Calculations on the silicon impurity atom on the (0001) facet of ruthenium metal (Ru) (P6₃/mmc) (unreconstructed, with the A step (close-packed, with a square microfacet), on the vicinal (01-19) surface with terraces 10.5 Å wide on average, between A and B steps in turn, one Si per 8.1 Å of step, with Si attached to the step as an adatom) with GGA-PBEsol yield a vertical distance above the unrelaxed step edge of -0.30 Å, a lateral offset from the unrelaxed step edge toward the lower terrace of 2.07 Å and a closest Si-Ru contact of 2.40 Å.

With PBEsol on HSE06 geometries, we obtain for N on O's site next to Si on Ga's site in InGaZnO4 (P2/m) (Ga and Zn ordered in rows, charge +1, spin 1/2, on the O site with 2 Ga and 2 Zn at a mean 2.03 Å, about C1 symmetry, nucleus: O with 1 Si at 1.69 Å and 3 In at 2.27 to 2.32 Å, 2.6 Å from the atom with the most spin) a ¹⁷O isotropic hyperfine coupling constant of -6.26 MHz, an electron–nuclear dipolar coupling constant T for ¹⁷O (A∥ = A_iso + 2T) of -8.16 MHz, a CQ(¹⁷O) of -2.10 MHz and a N↑ − N↓ in the atom's Voronoi cell of 0.048 electrons.

With ωB97X-D3(BJ), we obtain for gaseous MnO3⁻ (singlet, anion of: manganese trioxide) a Hirshfeld charge on Mn of 0.24 e and a Hirshfeld partial charge on each oxygen atom of -0.41 e.

Calculations on the Oᵢ–Oᵢ pair in 4H-carborundum (P6₃mc) (4H polytype, charge -1, spin 1/2, about C1 symmetry, nucleus: Si with 2 O at 1.63 to 1.75 Å and 3 C at 1.87 to 1.95 Å, 1.95 Å from the atom with the most spin) with HSE (remark: this charge is never the stable one; the isotropic part lacks core polarization) yield a ²⁹Si isotropic hyperfine coupling constant of 16.8 MHz and an anisotropic ²⁹Si hyperfine constant b (A∥ = a + 2b) of -4.43 MHz.

With RPBE on rescaled r2SCAN geometries, we obtain for an isolated [100] wire in vacuum, 1.2 nm in diameter, of cobalt disilicide (CoSi₂) (Fm3̄m) (48 atoms per repeat, as Co16Si32) (remark: functionals differ widely on its moments; its moments gain little, and may vanish with more k-points) a DOS at EF of 0.397 states/(eV atom).

With r2SCAN on r2SCAN+rVV10 geometries, we obtain for the 180° domain wall on the (101̄0) plane in wurtzite Zn₀.₈₃₃Mg₀.₁₆₇O (the zigzag inversion boundary IDB*, one random arrangement of 216 sites) (remark: not checked against measurements) a domain wall formation energy per unit area of 161 mJ/m² and a mean ΔEDW,mig (flat wall, single step) of 227 mJ/m².

Calculations on an O atom (bonded to 2 In and 2 Ga; 2.43 Å from the defect) at an O vacancy (charge +2; the missing O was bonded to 1 In and 2 Ga; nearest metals In at 1.9 Å, Ga at 2.0 Å, Ga at 2.1 Å, In at 3.3 Å and In at 3.4 Å) in amorphous In-Ga oxide (In:Ga = 1:2) with r²SCAN (remark: such values missed their lab check; a learned potential made the glass; includes a lasting rearrangement of the glass) yield a C_Q (e²qQ/h) of ¹⁷O of -1.40 MHz and a ηQ of 0.59.

With RPBE//rev-vdW-DF2, we obtain for the H-transfer step from adsorbed CCHCH₂CHCCHCH₂CO to the Ir(111) surface, CCHCH₂CHCCHCH₂CO* → CCHCH₂CHCCCH₂CO* + H* (remark: not checked against measurements) a ΔrE for separately adsorbed species of -0.19 eV.